Calculated properties

HSE06-D3(BJ)//r2SCAN+rVV10 with a CCSD(T) cluster correction gives the etch step (*O)SiF3 + HF(g) + H2O(g) → *OH + H2O(g) + SiF4(g) (HF breaking the last Si-O back bond, with H2O as the proton's relay; once the site has reacted with 2 HF) on α-cristobalite SiO2(101) with 4.9 NH2 per nm² (1.63 nm² cell) (remark: not checked against measurements; a better way to the gas may need less; the surface is metastable, as it has a lower form) a desorption energy E_des of both gas-phase products of 0.81 eV.
HSE06-D3(BJ)//r2SCAN+rVV10 gives the etch step *Ga + *OH + HF(g) + H2O(g) → *Ga-F + H2O(g) + H2O(g) (HF turning OH into H2O, with H2O as the proton's relay) on hydroxylated β-Ga2O3(010), with 5.8 terminal OH and 5.8 bridging OH per nm² (1.37 nm² cell) (remark: not checked against measurements; a better way to the gas may need less) a desorption energy E_des of both gas-phase products of 1.90 eV.